Computed values

SrScSb (space group I4/mmm) by DFT (PBEsol) -> average volume per atom 29.2 Å³ per atom
Cd2ZnSSe2 (space group Cmc2_1) by HLE16 -> CBM effective mass 0.20 m_0
Fe2Pd3Ni3 (space group Pmmm) by DFT (PBEsol) -> compression modulus 209 GPa
Hf4MnCu (space group P4/mmm) by DFT (PBEsol) -> magnetic moment 0.05 μB per atom
FeAlSn (space group I4mm) by DFT (PBEsol) -> local orbital moment on the most magnetic species 0.042 Bohr magnetons
VSCl (space group C2/m) by r2SCAN+rVV10 -> ΔEf -1.34 eV per atom
Ti2ZnN (space group P63/mmc), +1% biaxial strain in the (0001) plane by BEEF-vdW -> theoretical band gap 0.00 eV
Ge2SnS3 (space group Pmmn) by DFT (PBEsol) -> ΔEf -0.32 eV per atom
LiMnPO (space group Pmma) by r2SCAN meta-GGA -> maximum site-projected spin moment 2.955 Bohr magnetons
Ca2ScAgS4 (space group P2/m), uniaxial strain ε = -1.2% along [100] by r2SCAN meta-GGA -> theoretical band gap 0.86 eV
MgLa2ZrO6 (space group R-3), +1% (0001) biaxial strain by r2SCAN+rVV10 -> average volume per atom 13.2 Å³ per atom
W2Rh2CoAl5 (space group P1), ordered variant in Cm by r2SCAN meta-GGA -> near-Fermi-level density of states (DOS, window half-width ≈ 0.4 eV) 0.406 states/eV per atom, ΔE relative to the C2/m configuration 2.707 meV/atom
Pb2SnMg2Se5 (space group I4mm) by TPSS (remark: doubtful: it includes the strain energy of another functional's geometry) -> ΔEf -0.81 eV per atom
YSc3O6 (space group R-3) by DFT (PBEsol) -> ΔEf -3.56 eV per atom
Tl2CrFCl3 (space group Immm) by CHGNet 0.3.0 (machine-learned potential) -> average volume per atom 26.6 Å³ per atom
C2H2Cl4 (space group P2_1/c) by r2SCAN+D3(BJ) (remark: doubtful) -> CBM effective mass 6.57 m_0
Cs2IrF6 (space group Fm-3m), +3% biaxial strain in the (111) plane, other dimensions held by DFT (PBEsol) -> near-Fermi-level density of states (DOS, window half-width ≈ 0.2 eV) 0.914 states/eV per atom, spin polarisation near the Fermi level -99.57 %, maximum site-projected spin moment 0.492 Bohr magnetons, strain energy 3.466 meV/atom, avg. in-plane stress (+ = tension) 0.878 GPa
SrMg3PbN4 (space group Cm) by HSE06 hybrid DFT -> theoretical band gap 1.36 eV
Nb2InO6 (space group C2/m), at 4 GPa by r2SCAN meta-GGA -> a 9.943 Å, b-axis length 3.771 Å, cell parameter along the c axis 6.911 Å, crystallographic density Dx 5.684 g/cm^3, average nearest-neighbor distance ⟨dNN⟩ 1.924 Å, distance from niobium to the closest atom in its first coordination shell 1.870 Å
GeIBr2 (space group C2/m) by MGGAC -> theoretical minimum vertical band gap 3.391 eV
Li2HfZr3N6 (space group Cm) by HSE06 hybrid DFT -> theoretical minimum vertical band gap 2.900 eV
BaSnV2O8 (space group P-3m1), lattice parameters set to BaTiV2O8 values by r2SCAN meta-GGA -> compression modulus 97 GPa
BaCdTiSe4 (space group P2_1/m), -1% (100) biaxial strain by EV93 (remark: doubtful) -> CBM effective mass 2.69 m_0
FePtNiCu (space group I-4m2) by vdW-DF2 -> average volume per atom 13.9 Å³ per atom